First-principles data

gaseous Ru(tfac)3, tfac: trifluoroacetylacetonato by PBE0-D3(BJ) → shortest Ru-O distance, centre to ligand 1.991 Å, maximum Ru-O distance between the central atom and its ligands 2.013 Å, central Ru atomic charge from intrinsic atomic orbitals 1.28 e, net atomic charge of the central ruthenium atom by Bader partitioning 1.72 e
gaseous RuO2H2⁺, doublet, rearranged, cation of: dihydridodioxoruthenium by ωB97X-D3(BJ) → shortest ruthenium–oxygen distance 1.625 Å, shortest ruthenium–hydrogen distance 1.820 Å
gaseous Ru(acac)3⁺, triplet, cation of: tris(acetylacetonato)ruthenium by ωB97X-D3(BJ) → length of the shortest bond between central Ru and ligand O 1.952 Å, longest Ru–O distance from the central atom to a ligand 1.975 Å, narrowest O–Ru–O angle 89 degrees, widest O–Ru–O angle 180 degrees
gaseous RuO(OH)2⁻, doublet, anion of: dihydroxooxoruthenium by ωB97X-D3(BJ) → length of the shortest bond between central Ru and ligand O 1.673 Å, longest Ru–O distance from the central atom to a ligand 1.922 Å, narrowest O–Ru–O angle 117 degrees, widest O–Ru–O angle 121 degrees
gaseous Ru(acac)2(CO)2⁺, doublet, cation of: bis(acetylacetonato)dicarbonylruthenium by ωB97X-D3(BJ) → length of the shortest bond between central Ru and ligand O 1.978 Å, longest Ru–O distance from the central atom to a ligand 2.002 Å, central atom–ligand distance d(Ru–C) 1.975 Å, ∠C–Ru–C 89 degrees, smallest C–Ru–O bond angle 89 degrees, widest C–Ru–O angle 179 degrees
gaseous Ru(hfac)2(CO)2, hfac: hexafluoroacetylacetonato by PBE0-D3(BJ) → shortest Ru-O distance, centre to ligand 2.042 Å, maximum Ru-O distance between the central atom and its ligands 2.065 Å, distance from the central Ru to the ligand C atom 1.873 Å, central Ru atomic charge from intrinsic atomic orbitals 0.91 e, net atomic charge of the central ruthenium atom by Bader partitioning 1.38 e